Calculated properties

Crystal & Space group & System & Functional & Remark & Formation energy [eV] \\
\hline
ordered Si0.5Ge0.25Sn0.25 & Cm, #8 & neutral silicon on the tin site (Si_Sn) (site 2 of 3), 36-atom simulation cell, with respect to the elemental phases & DFT-PBE & - & -0.1 \\
Zr3TiC4 & Pm-3m & neutral C vacancy (next to 6 Zr), 32-atom cell, from the pure elements & SevenNet-0 (machine-learned potential) & - & 1.5 \\
SnGeSi2O8 & Pm, #6 & neutral missing silicon atom (v_Si) (site 2 of 2), 48-atom simulation cell, with respect to the elemental phases & SevenNet-0 (machine-learned potential) & - & 13.7 \\
ordered GaSe0.75S0.25 & P3m1, #156 & neutral sulfur on the selenium site (S_Se) (site 2 of 3), 32-atom simulation cell, with respect to the elemental phases & DFT (LDA) & doubtful: it includes the strain energy of another functional's geometry & -0.3 \\
Sb4SSe3Te2 & P1, #1 & neutral missing selenium atom (v_Se) (site 3 of 3), 30-atom simulation cell, with respect to the elemental phases & DFT (LDA) & doubtful: it includes the strain energy of another functional's geometry & 1.8 \\
Cu2In2S3Se & C2 & neutral Se-on-S antisite (site 1 of 2), 32-atom cell, from the pure elements & DFT (LDA) & - & 0.5 \\
TiNbSi4 & F222, #22 & neutral titanium on the niobium site (Ti_Nb), 36-atom simulation cell, with respect to the elemental phases & DFT (r2SCAN) & - & 0.0 \\
HfZrSi2O8 & I-4m2, #119 & neutral hafnium on the silicon site (Hf_Si) (site 1 of 2), 36-atom simulation cell, with respect to the elemental phases & PET-OMat-S (machine-learned potential) & - & 0.9 \\
Ti3MoAl8 & Imm2 & neutral Al vacancy (site 6 of 8), 24-atom cell, from the pure elements & DFT (LDA) & doubtful: it includes the strain energy of another functional's geometry & 2.0 \\
ordered Ge0.75Si0.25 & R-3m, #166 & neutral germanium on the silicon site (Ge_Si), 32-atom simulation cell, Si-rich chemical potentials & DFT-PBE & - & -0.1 \\
LiBiTi2O6 & Pm, #6 & neutral missing oxygen atom (v_O) (next to 2 Li and 2 Ti), 30-atom simulation cell, with respect to the elemental phases & DFT-PBE & - & 6.0 \\
LaCuSb2 & P4/nmm, #129 & neutral copper on the antimony site (Cu_Sb) (4-fold site), 32-atom simulation cell, with respect to the elemental phases & PET-MAD-S 1.6 (machine-learned potential) & - & 2.0 \\
Mg2LaTe3F & P-6m2 & neutral F vacancy, under +1.6% of biaxial strain in the (0001) plane (on the ordered crystal's own axes), 28-atom cell, from the pure elements & SevenNet-l3i5 (machine-learned potential) & - & 4.9 \\
Si (silicon) & I41/amd, #141 & neutral interstitial copper (Cu_i), 32-atom supercell at -0.8% equibiaxial strain parallel to (001), pure elements as reservoirs & RPBE & doubtful: it includes the strain energy of another functional's geometry & 1.9 \\
NbWS3Se & P3m1, #156 & neutral missing sulfur atom (v_S) (site 2 of 3), 24-atom simulation cell, with respect to the elemental phases & DFT (r2SCAN) & doubtful: it includes the strain energy of another functional's geometry & 3.5 \\
Ga6InAlN8 & P-42m, #111 & neutral missing nitrogen atom (v_N) (next to 1 Al and 3 Ga), 32-atom simulation cell, with respect to the elemental phases & PET-OMat-S (machine-learned potential) & - & 3.1 \\
SnSi2 & C2/m, #12 & neutral tin on the silicon site (Sn_Si) (next to 3 Si and 1 Sn), 36-atom simulation cell, Sn-rich chemical potentials & PET-OMAD-S (machine-learned potential) & - & 0.3 \\
shandite-type Ni3In2S2 & - & neutral missing indium atom (v_In) (6-fold site), 28-atom simulation cell, with respect to the elemental phases & DFT (r2SCAN) & doubtful & 1.5 \\
Mo2N & P63/mmc & neutral Mo vacancy, 24-atom cell, Mo-rich & MACE-MPA-0 (machine-learned potential) & - & 2.2 \\
FeSi-type osmium monosilicide & - & neutral missing silicon atom (v_Si), 32-atom simulation cell, Os-rich chemical potentials & SevenNet-l3i5 (machine-learned potential) & - & 1.4 \\
Ge3N4 (germanium nitride) & I-43d, #220 & neutral missing nitrogen atom (v_N), 28-atom simulation cell, Ge-rich chemical potentials & PBE+D3(BJ) & doubtful: it includes the strain energy of another functional's geometry & 2.4 \\
ZrN (zirconium nitride) & P63/mmc, #194 & neutral missing nitrogen atom (v_N), 36-atom simulation cell, Zr-rich chemical potentials & optB88-vdW & doubtful: it includes the strain energy of another functional's geometry & -0.1 \\
InGa4P5 & Imm2 & neutral In-on-Ga antisite (site 2 of 2), 30-atom cell, from the pure elements & MACE-MPA-0+D3(BJ) (machine-learned potential) & - & 0.6 \\
fcc ruthenium & - & neutral interstitial carbon (C_i), 27-atom simulation cell, with respect to the elemental phases & DFT-PBE & doubtful: it includes the strain energy of another functional's geometry & 1.2 \\
TaWCSi & P-1, #2 & neutral missing tantalum atom (v_Ta) (16-fold site), biaxial ε∥ = +1.2%, (001) plane in the ordered lattice's basis, cell size 24 atoms, μi at pure-element values & PW91 & doubtful: it includes the strain energy of another functional's geometry & 1.5 \\
TiRuIrAl & Cmm2 & neutral Ir-on-Ti antisite, under +3.6% of biaxial strain in the (110) plane, 32-atom cell, from the pure elements & DFT-PBEsol & - & 2.4 \\
cubic cadmium telluride & - & neutral missing cadmium atom (v_Cd), 32-atom simulation cell, Te-rich chemical potentials & MACE-MPA-0 (machine-learned potential) & - & 0.3 \\
HfTiSi4 & F222 & neutral Ti vacancy, 36-atom cell, from the pure elements & DFT-PBEsol & - & 4.4 \\
LiGaTe2 (lithium gallium telluride) & P-4m2, #115 & neutral missing tellurium atom (v_Te), 32-atom simulation cell, with respect to the elemental phases & MACE-MPA-0 (machine-learned potential) & - & 2.3 \\
MgAu2SiO4 & P-3m1, #164 & neutral magnesium on the gold site (Mg_Au), 32-atom simulation cell, with respect to the elemental phases & PET-OMat-S (machine-learned potential) & - & -3.9 \\
TaPt3S2Se6 & Pm & neutral S vacancy (next to 3 Pt), 36-atom cell, from the pure elements & optB88-vdW & doubtful: it includes the strain energy of another functional's geometry & 2.0 \\
Cd2Zn4S3Te3 & Cm, #8 & neutral missing cadmium atom (v_Cd) (next to 2 S and 2 Te), 36-atom simulation cell, with respect to the elemental phases & PET-OMat-S+D3(BJ) (machine-learned potential) & - & 1.8 \\